Q: What does r2SCAN+D3(BJ) give for Au4Br3Cl [Imm2] (remark: doubtful: it includes the strain energy of another functional's geometry)?
A: The alloy formation enthalpy from the I41/amd parent compounds AuCl and AuBr is 0.102 meV per atom.